First-principles data

* underdense amorphous InGaZnO₄ of density 5.53 g/cm³, Ga atom (neighbours O at 1.82, 1.85 and 1.87 Å; H at 1.60 Å; nearest metal Zn at 2.88 Å; 1.6 Å from the defect) at an O vacancy holding two H (charge +2; as one H on metal and a hydroxyl; the missing O was bonded to 1 In and 2 Ga; nearest metals Ga at 1.7 Å, In at 2.2 Å, Ga at 2.5 Å, Zn at 3.0 Å and Ga at 3.5 Å): HSE06 on r²SCAN geometries (remark: such values missed their lab check; a learned potential made the glass) ⁷¹Ga quadrupole coupling constant (C_Q) 14.1 MHz, asymmetry ηQ of the quadrupole coupling tensor 0.73